DFT results

| Formula | Space group | Functional | Result |
|---|---|---|---|
| Mn2Fe2NiIrGa2 | P-4m2, #115 | r2SCAN | mean net atomic charge of Mn from Bader analysis 0.60 e; mean net atomic charge of Fe from Bader analysis 0.09 e; mean net atomic charge of Ni from Bader analysis -0.53 e; mean net atomic charge of Ir from Bader analysis -1.33 e; mean net atomic charge of Ga from Bader analysis 0.24 e |
| BaSiTeO6 | P-31c, #163 | r2SCAN | dNN(Si–O) 1.81 angstrom; dNN(Te–O) 1.93 angstrom; dNN(Ba–O) 2.69 angstrom |